Simulation summary

1. the gas-phase dissociation SbClBr → SbBr + Cl: PBE0-D3(BJ)//ωB97X-D3(BJ) (remark: not checked against measurements) BDE(0 K) 3.22 eV
2. SiMe4 adsorbed on bare Co(0001), adsorbed as the whole molecule, 1.19 per square nanometre: r²SCAN+rVV10 shortest non-bonded adsorbate H to surface Co distance 2.35 Å, largest adsorption-induced change in C-H bond length 0.010 Å
3. B-Ta2O5 (C2/c, monoclinic), titanium interstitial defect, chemical potentials referenced to the elemental phases: r²SCAN with HSE06 band edges (remark: a lower state may be missing; not checked against measurements) E_form (EF at midgap) -6.20 eV, stable charge state q at midgap EF 4 e
4. boron-doped wurtzite Al0.67Sc0.33N (8.33% of cation sites), (0001) film, εxx = εyy = -3%, single SQS cell (Al28Sc16B4N48): r²SCAN+rVV10 V per cation 21.86 Å^3, unit-cell c/a ratio 1.619, average internal parameter u 0.3895, (σxx + σyy)/2 with z along the plane normal, tensile positive -9.8 GPa
5. HfCl4 adsorbed on the clean β-Si3N4(0001) surface, adsorbed as the whole molecule, 0.67 per square nanometre: r²SCAN+rVV10 (remark: partly dissociated, with a bond stretched by over 18%; the surface is metastable, as it has a lower form) shortest Hf-N bond length between adsorbate and surface 2.21 Å, shortest Cl-Si bond length between adsorbate and surface 2.08 Å, largest adsorption-induced change in Hf-Cl bond length 0.435 Å
6. gas-phase ion-pair formation e⁻ + Ir(MeCp) → Ir⁻ + MeCp⁺ + e⁻: B2GP-PLYP-D3(BJ)//ωB97X-D3(BJ) (remark: not checked against measurements; a ground state's spin is unsure) 0 K thermochemical threshold energy 9.42 eV
7. alpha-Al2O3 (R-3c, rhombohedral), pair made of interstitial oxygen and interstitial oxygen, most stable configuration of each charge state: DFT-HSE06 (remark: the supercell may bias an open shell's anisotropy; not checked against measurements) defect level E(+1/0) − Ev, hydrostatic strain with ΔV/V₀ = -1.5% 1.525 eV, defect level E(+1/0) − Ev, hydrostatic strain with ΔV/V₀ = +1.5% 1.291 eV, thermodynamic transition level ε(+1/0) relative to the valence band maximum under +2% biaxial strain in the (001) plane 1.647 eV, Fermi level above EV at which the stable charge state changes between +1 and 0, for the lowest-energy defect orientation at -1% strain under uniaxial stress along [100] 1.372 eV, Fermi level above EV at which the stable charge state changes between +1 and 0, for the lowest-energy defect orientation at +1% strain under uniaxial stress along [100] 1.512 eV
8. SiO2(101) (α-cristobalite) terminated by 2.4 OH and 2.4 trimethylsilyloxy groups per nm², band of the rock of CH3 bonded to Si (mixed with the bend of OH bonded to Si; antisymmetric Si-C stretch of CH3 bonded to Si; the highest in wavenumber of 3 such; 14 modes per cell), A_cell = 1.6 nm²: r²SCAN+rVV10 (remark: such values missed their lab check in r2SCAN+rVV10; one of several forms of this termination) harmonic band position averaged over modes with intensities as weights 859 cm^-1, harmonic frequency with H replaced by D 752 cm^-1